| formula | symmetry | case | theory | remark | result | measured |
|---|---|---|---|---|---|---|
| TaIrNi | P63/mmc, #194 | - | PET-OMat-S (machine-learned potential) | - | lowest optical-branch frequency at the BZ center (negative for an imaginary mode) 66.64 cm⁻¹ | - |
| Na2ScSbSe4 | P2/m | - | MACE-MPA-0 (machine-learned potential) | - | lowest optical-branch frequency at the BZ center (negative for an imaginary mode) 61.31 cm⁻¹ | - |
| SrZn2Al2 | P4/mmm, #123 | - | optPBE-vdW | - | lowest optical-branch frequency at the BZ center (negative for an imaginary mode) 118.3 cm⁻¹ | - |
| RbMgAs3O6 | R3 | - | r²SCAN+D3(BJ)-ATM | - | lowest optical-branch frequency at the BZ center (negative for an imaginary mode) 60.84 cm⁻¹; mean high-frequency relative permittivity 3.038; static refractive index n(0) averaged over directions 1.743; optical anisotropy Δn (n_e − n_o) 0.119 | - |
| Ni3In2Sn | P6/mmm, #191 | - | MACE-MPA-0 (machine-learned potential) | - | lowest optical-branch frequency at the BZ center (negative for an imaginary mode) 77.89 cm⁻¹ | - |
| Mn3Pt2 | P4/mmm, #123 | uniaxially strained by -2% along [100] | PET-OMat-S (machine-learned potential) | not the ground state | lowest optical-branch frequency at the BZ center (negative for an imaginary mode) 41.62 cm⁻¹ | - |
| CaCd2Zn2Te5 | R3m, #160 | - | r2SCAN | - | lowest optical-branch frequency at the BZ center (negative for an imaginary mode) 11.71 cm⁻¹ | - |
| TiTeSe4 | C2/m, #12 | - | rVV10 | - | lowest optical-branch frequency at the BZ center (negative for an imaginary mode) -74.59 cm⁻¹ | - |
| MnRuAl | P4/nmm, #129 | - | r2SCAN | - | lowest optical-branch frequency at the BZ center (negative for an imaginary mode) 145.7 cm⁻¹ | - |
| AlP | P42/mnm | -1.5% biaxial strain in the (100) plane | PBEsol | - | lowest optical-branch frequency at the BZ center (negative for an imaginary mode) 44.89 cm⁻¹; mean high-frequency relative permittivity 8.139; static refractive index n(0) averaged over directions 2.853 | unstrained AlP (F-43m): electronic permittivity = 7.56; unstrained AlP (zincblende, F-43m): refractive index = 3 (298 K) |
| Sc3Pd2Ni | P4/mmm, #123 | under uniaxial strain of -3% in the [110] direction, other dimensions fixed | MACE-MPA-0 (machine-learned potential) | - | lowest optical-branch frequency at the BZ center (negative for an imaginary mode) 74.64 cm⁻¹ | - |
| Au2CuZn4 | R-3m, #166 | - | PET-MAD-S 1.6 (machine-learned potential) | - | lowest optical-branch frequency at the BZ center (negative for an imaginary mode) 29.41 cm⁻¹ | - |
| SrMoO4 | R-3m | - | PBEsol+U | - | lowest optical-branch frequency at the BZ center (negative for an imaginary mode) -274.2 cm⁻¹; mean high-frequency relative permittivity 9.959; static refractive index n(0) averaged over directions 3.156 | SrMoO4 (I41/a): refractive index = 1.91 (at 589 nm) |
| TiNiPd2 | P4/mmm | - | HSE06 | - | lowest optical-branch frequency at the BZ center (negative for an imaginary mode) 124.1 cm⁻¹ | - |
| La3SnO | Pm-3m, #221 | (001)-plane biaxial strain: -0.8% | SevenNet-0 (machine-learned potential) | - | lowest optical-branch frequency at the BZ center (negative for an imaginary mode) 35.84 cm⁻¹ | - |
| Ba2O5I | C2 | - | SevenNet-0 (machine-learned potential) | - | lowest optical-branch frequency at the BZ center (negative for an imaginary mode) 70.86 cm⁻¹ | - |